First-principles data

Co at the Σ5 (210)[001] symmetric tilt grain boundary in fcc Cu, 1.17 solute atoms per nm²; RPBE (remark: the same calculation in r2SCAN missed its lab check; the solute's site lies off the boundary plane); ΔE$_{seg}$ of the lowest-energy segregation site vs. the most stable bulk Cu site (negative = favourable): 0.07 eV